Calculated properties

Crystal; Symmetry; System; Functional; Remark; Magnetic moment per atom [μB/atom]
NaFeO₆I; P312; -; HISS; -; 0.22
Fe2CoPt3; P2/m; (001) surface, 13.0 Å film; DFT (r2SCAN); -; 1.64
TbNi2B2C; I4/mmm; (100) surface, 5.2 Å film; hybrid DFT (HSE06); -; 1.04
Y₂Cr₂CSi₂ (100); C2/m; 12.8 Å thin film; r2SCAN+rVV10; doubtful; 0.44
Fe5Al6; Immm; (001) surface, 11.8 Å film; DFT (PBEsol); -; 0.51
Fe2CoNi3; Cmmm; (010) surface, 5.2 Å film; r2SCAN+rVV10; -; 1.71
MnFeAs (10-10); P-62m; 21.4 Å thin film; r2SCAN+rVV10; -; 1.70
NiAu (001); P4/nmm; 13.9 Å thin film; r2SCAN+rVV10; -; 0.35
CrCdO₆I (11-20); P312; 5.1 Å thin film; DFT (PBEsol); not the ground state; 0.11
manganese disilicide; -; thin film exposing the (001) face, thickness ≈ 15 Å, Ge substituted for the outermost Si; DFT-LDA; -; 0.11
EuCu2Ga2; P4/nmm; -; HISS; -; 1.50
Mn₂NiAl₃; P4/mmm; -; DFT (r2SCAN); -; 0.90
W3CrB4; Imm2; (010) surface, 7.7 Å film; hybrid DFT (HSE06); -; 0.31
Co₃NiCu₃ (100); I4mm; 5.0 Å thin film; DFT (r2SCAN); -; 0.95
FePt₂Au (11-20); R-3m; 6.9 Å thin film; r2SCAN+rVV10; -; 1.04
Sc₂Ti₃Mn₃P₄; Pmm2; -; DFT (PBEsol); -; 0.40
Mn2Ge; P63/mmc; (10-10) surface, 3.6 Å film; hybrid DFT (HSE06); -; 2.73
V3S4; C2/m; (010) surface, 4.8 Å film; DFT (r2SCAN); not the ground state; 0.42
Ir₃RhCo₄ (11-20); R3m; 5.3 Å thin film; DFT (PBEsol); -; 0.94
Co₂Pt₆Cu₅Ni₃; C2; -; hybrid DFT (HSE06); -; 0.55
CdCoOS; -; thin film exposing the (100) face, slab thickness of about 11 Å, indexed in the ordered cell, Cd atoms nearest the surface replaced with Zn; hybrid DFT (HSE06); doubtful: the cells may differ in a second way, such as a distortion that only some of them made, so their differences needn't come from the stated change; 0.42
MgMn2F6; R-3; (10-11) surface, 9.2 Å film; DFT (PBEsol); -; 1.11
MnCo₅Ga₆ (001); Immm; 18.0 Å thin film; DFT (PBEsol); -; 0.18
Mn₂Ni₂Co; Cm; -; DFT (r2SCAN); -; 1.30
GdP₅; P2₁/m; -; DFT (PBEsol); -; 1.16
MnRuCoGa; F-43m; -; hybrid DFT (HSE06); -; 1.25
Mn2ZnC; -; (11-20) film, about 8 Å thick (on the ordered crystal's own axes), with Cu for the outermost Mn; DFT (r2SCAN); -; 0.66
CoCu₄ (0001); R-3m; 10.3 Å thin film; DFT (PBEsol); -; 0.29
PuMn₂Si₂ (100); I4/mmm; 5.7 Å thin film; DFT-LDA; -; 1.67
TiCo₃Al₂; Cmmm; -; BEEF-vdW; -; 0.18
CuAgBiO₄; P-1; -; HSE03; -; 0.14
Ba₂RhNi₂ (10-10); R-3m; 3.7 Å thin film; DFT (r2SCAN); doubtful: a label or description may not fit the structure that was computed; 0.30